Simulation summary

TiN(111), with a full layer of O in the places of the next N, and H on one O in three, reaction O-H* + AlMe3 → O-AlMe2* + CH4 (first ligand exchange), 0.93 nm² cell; r2SCAN+rVV10; length of the new Al-O bond in the product: 1.74 Å